Calculated properties

r2SCAN run on amorphous indium gallium oxide with an atomic In:Ga ratio of 1:1, In atom (bonded to 5 O; 3.54 Å from the defect) at interstitial H (charge +1; as a hydroxyl; nearest metals Ga at 2.4 Å, Ga at 2.5 Å, Ga at 2.5 Å, Ga at 2.6 Å and In at 3.2 Å) (remark: not checked against measurements; a learned potential made the glass; without the cell's charged background, about 0.2 eV higher per unit of positive charge; with the core hole its sign may differ) finished: initial-state In 1s binding-energy shift (relative to its element's mean in the defect-free film) = 0.08 eV, initial-state In 1s binding-energy shift (relative to the same atom without the defect) = 0.04 eV
r2SCAN run on amorphous multicomponent oxide with In, Ga and Zn cations in a mole ratio of 3:1:1, In atom (bonded to 5 O; 2.58 Å from the defect) at an O vacancy holding one H (charge -1; as H on metal; the missing O was bonded to 3 In and 1 Ga; nearest metals Ga at 1.6 Å, In at 1.8 Å, In at 2.3 Å, In at 2.7 Å and In at 3.4 Å) (remark: not checked against measurements; a learned potential made the glass; metals trap two of the electrons, and in HSE06 such forms are almost never as stable as charge +1; without the cell's charged background, about 0.2 eV higher per unit of positive charge; with the core hole its sign may differ) finished: initial-state In 1s binding-energy shift (relative to its element's mean in the defect-free film) = 0.01 eV, initial-state In 1s binding-energy shift (relative to the same atom without the defect) = -0.13 eV